corundum (Al<sub>2</sub>O<sub>3</sub>), Mg<sub>Al</sub>–Y<sub>Al</sub> center, charge 0, spin 1/2, about C1 symmetry, nucleus: Al with 6 O at 1.85 to 1.98 Å, 1.87 Å from the atom with the most spin
functional: DD-PBE0 on HSE06 geometries
remark: the isotropic part lacks core polarization
isotropic ²⁷Al HFCC: -16.8 MHz
b(²⁷Al) = (A<sub>∥</sub> − A<sub>iso</sub>)/2: 0.87 MHz

SiO<sub>2</sub> on the (0001) and (000-1) surfaces of 4H-SiC, C atom (bonded to 4 Si at 1.83 to 2.18 Å; 3.1 Å from the defect's centre; 1.3 Å into the 4H-SiC from the interface at the Si face (0001) of 4H-SiC) at a C vacancy (charge -2; 3.8 Å into the 4H-SiC from the interface at the Si face (0001) of 4H-SiC) in a stack
functional: r2SCAN ΔSCF on HSE06 geometries
remark: atoms' shifts narrowly missed their lab check; one small model of the interface
change in the same atom's C 1s binding energy on introducing the defect: -1.48 eV

4H-SiC, C<sub>Si</sub>–O<sub>C</sub> center, 4H polytype, charge +1, spin 1/2, on the hexagonal site of C and the quasi-cubic site of Si, about Cs symmetry, nucleus: Si with 4 C at 1.88 to 1.93 Å, 3.04 Å from the atom with the most spin, mean of 2 alike
functional: PBEsol on HSE06 geometries
remark: the isotropic part lacks core polarization
isotropic ²⁹Si hyperfine parameter A<sub>iso</sub>: -26.8 MHz
²⁹Si dipolar hyperfine coupling T (A∥ = a<sub>iso</sub> + 2T): -2.01 MHz

the reaction Zr(CH3CH(CH2)CH3)Br3* → ZrBr3* + CH3CH(CH2)CH3* on Al-terminated D023-ZrAl3(110)
functional: harmonic transition-state theory on RPBE//rev-vdW-DF2
lg(k<sub>fwd</sub>/s⁻¹) at 200 °C: 9.9
lg(k<sub>fwd</sub>/s⁻¹) at 300 °C: 10.5
lg(k<sub>fwd</sub>/s⁻¹) at 400 °C: 11.0
log10(k<sub>rev</sub>/s⁻¹) at 300 °C, per site at unit coverages: 9.0

beta-Ga2O3 (C2/m), Ti on Ga's site next to interstitial O, charge +1, on the Ga site with 6 O at 1.94 to 2.07 Å and the O site with 3 Ga at 1.84 to 1.94 Å, atom: Ga with 5 O at 1.81 to 2.08 Å, 2.1 Å from the defect
functional: r2SCAN
net Bader charge on Ga in the ground state: 1.95 e
change in Ga Bader charge relative to the perfect crystal: 0.04 e

zinc-blende Si<sub>0.5</sub>Ge<sub>0.5</sub>, Tc<sub>Si</sub>, an ordered alloy, charge 0, spin 1/2, about D2d symmetry, nucleus: Si with 4 Ge at 2.40 Å, 7.84 Å from the atom with the most spin, mean of 4 alike
functional: PBEsol on HSE06 geometries
remark: another electronic state than HSE06's; not a gapped ground state in this method
site spin magnetisation (Voronoi-cell integration): 0.004 electrons

clean Ru(0001) surface, gain peak (mostly the symmetric stretch of H bonded to Ru and Si) in the infrared difference spectrum (after less before, reacting groups only, field normal to the surface, 20 cm-1 line width) of the step SiH3(NiPr2) → SiH3* + NiPr2*, 1.0 nm² per periodic cell
functional: r2SCAN+rVV10
remark: not checked against measurements; the product may have lower forms
IR intensity increase ΔI per cell, as one line of the same peak height: 10 km/mol

Ge vacancy near the HfO<sub>2</sub>/Ge(001) interface, on the Ge side, 3.2 Å from interface 1 (HfO<sub>2</sub> on the top (001) face of Ge), site with 4 Ge nearest neighbors
functional: r2SCAN
remark: one site in one model; shallow levels aren't counted; includes a wider rearrangement of the stack
thermodynamically stable charge state across the entire band gap of Ge: 2 e

a-In–Ga–Zn–O with cation ratio In:Ga:Zn = 2:3:1, In atom (bonded to 4 O; 3.57 Å from the defect) at interstitial H (charge +1; as a hydroxyl; nearest metals Ga at 2.4 Å, Ga at 2.5 Å, Ga at 3.2 Å, Ga at 3.2 Å and In at 3.5 Å)
functional: HSE06 on r2SCAN geometries
remark: such values missed their lab check, which had only other elements; a learned potential made the glass; includes a lasting rearrangement of the glass; the sign means little, as η is near 1
¹¹⁵In quadrupole coupling C_Q (eQV_zz/h): 215 MHz

amorphous TiSi2O6, one HCl molecule, at one cell's bottleneck, in a ring of 3 Ti, 4 Si and 7 O atoms, centred 2.14 Å from the nearest atom of the undisturbed glass, closest contact H to O 1.67 Å, at the transition state
functional: r2SCAN+rVV10
remark: a learned potential made the glass; for the intact gas, which may also react with the glass
net Bader charge on the molecule: 0.00 e
length of the intramolecular bond (r<sub>intra</sub>): 1.311 Å
maximum atomic displacement of the glass: 0.50 Å
E<sub>strain</sub> (glass): 0.90 eV

clean Cu(111) surface, O atom (in C11H10Co2O5; bonded to C; O-C 1.14 Å) of the adsorbed product of the step CCTBA → CO* + C11H10Co2O5* (CCTBA dissociates at its Co-C bond), areal coverage of 1.14 per square nanometer
functional: r2SCAN+rVV10
remark: the product may have lower forms
perpendicular height above the outermost heavy atom of the adsorbate-free substrate: 4.1 Å

GaN (gallium nitride), Li<sub>Ga</sub>–P<sub>N</sub> center, charge -2, C3v symmetry, atom: the defect's Li, with 3 N and 1 P as neighbours
functional: r2SCAN
Einstein frequency along the stiffest axis (all other atoms fixed): 538 1/cm
second-highest vibrational wavenumber from the single-atom partial Hessian (all other atoms frozen): 495 1/cm
Einstein wavenumber along the softest principal axis (all other atoms fixed): 489 1/cm